DFT results

Task: estimate the RPBE result for monoclinic IrPt3Ge4 in P21/m (slab: large) (remark: −0.30 eV on another face).
Answer: S adsorption energy (RPBE) -0.55 eV

Task: estimate the RPBE result for the (111) surface of α′-Ag3In in Pm-3m (remark: relaxed again to a volume 8% larger than its try's).
Answer: S adsorption energy (RPBE) -0.17 eV